DFT results

We ran DFT (r2SCAN) on GaZn2Co2 (P4/mbm) and found that its magnetic moment per atom is 0.00 μB/atom.

When Ti4ZrN2 (R-3m) is calculated with DFT (r2SCAN), the magnetic moment per atom is 0.00 μB/atom.

When AlFeY2C (P4/mmm) is calculated with DFT (r2SCAN), the magnetic moment per atom is 0.00 μB/atom.

When CuV2S4 (F-43m) is calculated with DFT (r2SCAN), the magnetic moment per atom is 0.43 μB/atom.